r2SCAN+rVV10 predicts that SnS2 (P-3m1, #164) (1T polytype, pulled in tension in the [10-10] direction, other stresses relaxed) has a length of the most stretched Sn–S bond at 0% tensile strain of 2.572 Å, a length of the most stretched Sn–S bond at 1% tensile strain of 2.586 Å, a length of the most stretched Sn–S bond at 2.5% tensile strain of 2.609 Å, a length of the most stretched Sn–S bond at 5% tensile strain of 2.650 Å, a length of the most stretched Sn–S bond at 7.5% tensile strain of 2.696 Å and a length of the most stretched Sn–S bond at 10% tensile strain of 2.748 Å.